First-principles data

ordered Cd0.4Hg0.4Zn0.2Se0.8S0.2 [Cm] by HSE => calculated band gap 0.92 eV
Mg3ZnIn [C2/m], (100) surface, 10.0 Å film by HSE => calculated band gap 0.00 eV
HfCoSi3 [Cmmm], (100) surface, 7.6 Å film by HISS => calculated band gap 0.00 eV
Ir2Ni, (001)-oriented slab, ~12 Å slab cut parallel to the {110} planes of the cubic parent structure by r2SCAN-L => calculated band gap 0.00 eV
Hf2Ni2AlSb [I-42d], (100) surface, 10.5 Å film by HISS+SOC => calculated band gap 0.18 eV
Ag8Cu, (100)-oriented slab, approximately 9 Å thick, {731} in cubic notation, with zinc replacing the outermost silver by HSE => calculated band gap 0.00 eV
Be2ZnSe3 [Cc] by optB86b-vdW => calculated band gap 2.66 eV
ZnIn2GeN4 [I-42m], (100) surface, film thickness 9.5 Å by HSE => calculated band gap 0.21 eV
FeRhSe2 [P-4m2], 2D form, 1 layer thick by HSE06+D3(BJ) => calculated band gap 0.00 eV
ScPdGa [P-6m2] by HSEsol => calculated band gap 0.00 eV
ordered Zr0.5Ti0.5Ge0.5Si1.5 [C2] by GGA-PBEsol => calculated band gap 0.00 eV
ordered LaCo2Si0.5Ge0.5N [Amm2] by HSE => calculated band gap 0.00 eV
BeZn3Te4 [I-42m], (100) surface, film thickness 14.9 Å by HSE => calculated band gap 1.76 eV
CaZnCdTeO6 [R3] by r²SCAN => calculated band gap 2.58 eV
ScAgGe [P-6m2], (11-20) surface, film thickness 8.6 Å by r²SCAN => calculated band gap 0.00 eV
ordered ScSbSe0.5S2.5 [Pm] by rVV10 => calculated band gap 0.84 eV